Calculated properties

With SOGGA, we obtain for GeRu5 (space group P2/m) a formation energy per atom of 0.05 eV per atom.
With r2SCAN meta-GGA, we obtain for OPb3Sn (space group Pm-3m) a formation energy per atom of -0.31 eV per atom.
Calculations on BaCu2In (space group R-3m) with r2SCAN meta-GGA yield a formation energy per atom of -0.20 eV per atom.
Calculations on ordered Hg0.75Zn0.25Se (space group I-42m) with vdW-DF-cx yield a formation energy per atom of -0.33 eV per atom.
With MACE-MPA-0 (machine-learned potential), we obtain for CdZnTe2 (space group R3m) a formation energy per atom of -0.48 eV per atom.
Calculations on ordered W0.25Mo0.75Te2 (space group Imm2) with SOGGA (remark: doubtful: it includes the strain energy of another functional's geometry) yield a formation energy per atom of -0.24 eV per atom.
Calculations on HgCN2 (space group P21/c) with HSE06 hybrid DFT (remark: doubtful: it includes the strain energy of another functional's geometry) yield a formation energy per atom of 0.49 eV per atom. In experiments on HgCN2 (phase not stated), the formation enthalpy is 276 kJ/mol (298 K).
With rev-vdW-DF2, we obtain for AlN4Sc2Y (space group R3m) (remark: doubtful: it includes the strain energy of another functional's geometry) a formation energy per atom of -1.85 eV per atom.
With PET-OMat-S+D3(BJ) (machine-learned potential), we obtain for Al3GaInN5 (space group Imm2) a formation energy per atom of -0.74 eV per atom.
With WC, we obtain for CHf2N (space group I4_1/amd) a formation energy per atom of -1.68 eV per atom.
With HSE06 hybrid DFT, we obtain for Ga2Pd2YZn (space group P-3m1) (remark: doubtful: it includes the strain energy of another functional's geometry) a formation energy per atom of -0.80 eV per atom.
Calculations on CGeSi3 (space group R3m) with HSE06 hybrid DFT (remark: doubtful: it includes the strain energy of another functional's geometry) yield a formation energy per atom of 0.39 eV per atom.
With optPBE-vdW, we obtain for C2N4Ru3Ti3 (space group P3m1) a formation energy per atom of -0.56 eV per atom.
With r2SCAN+D3(BJ), we obtain for K2ScInO4 (space group P2/m) a formation energy per atom of -2.46 eV per atom.
With GGA-PBEsol, we obtain for MgSe3Te2Zn4 (space group P1) a formation energy per atom of -0.64 eV per atom.
With GGA-PBEsol, we obtain for AgAlPbTe3 (space group Cm) a formation energy per atom of -0.21 eV per atom.
Calculations on Mg5ZnS3Se3 (space group R3) with r2SCAN meta-GGA yield a formation energy per atom of -1.44 eV per atom.
Calculations on BrH2La (space group R-3m) with r2SCAN+D3(BJ) yield a formation energy per atom of -1.36 eV per atom.
Calculations on Cd2O7P2 (space group C2/m) with DFT-LDA (remark: doubtful: it includes the strain energy of another functional's geometry) yield a formation energy per atom of -2.10 eV per atom.
With HSE06 hybrid DFT, we obtain for AlMgNbO6Sr (space group F-43m) a formation energy per atom of -2.83 eV per atom.
Calculations on CaMgSe2 (space group Cmcm) with revTPSS yield a formation energy per atom of -1.67 eV per atom.
Calculations on AgInS3Zn (space group Cm) with MS2 (remark: doubtful: it includes the strain energy of another functional's geometry) yield a formation energy per atom of -0.53 eV per atom.
Calculations on Ag2RaS4Si (space group I-42m) with PBEsol+SOC yield a formation energy per atom of -0.89 eV per atom.
Calculations on AlAs3Ga3P (space group Pmm2) with HSE06 hybrid DFT yield a formation energy per atom of -0.52 eV per atom.
With optPBE-vdW, we obtain for GaInSe2Te (space group Cm) a formation energy per atom of -0.42 eV per atom.
Calculations on AgW7 (space group C2/m) with HSE06 hybrid DFT yield a formation energy per atom of 0.35 eV per atom.
With r2SCAN meta-GGA, we obtain for ordered Sr0.8Ca0.2O (space group I4/m) a formation energy per atom of -3.01 eV per atom.
With r2SCAN meta-GGA, we obtain for K2AlInTe4 (space group I-42m) a formation energy per atom of -0.93 eV per atom.
With HSE06 hybrid DFT, we obtain for CdCu2Zr (space group Fm-3m) a formation energy per atom of -0.18 eV per atom.
With GGA-PBEsol, we obtain for MgPbSe2 (space group P-3m1) a formation energy per atom of -0.84 eV per atom.
With HSE06 hybrid DFT, we obtain for AlCd2NaS4 (space group I-42m) a formation energy per atom of -1.03 eV per atom.
Calculations on Al2RuTi (space group F-43m) with HSE06 hybrid DFT yield a formation energy per atom of -0.70 eV per atom.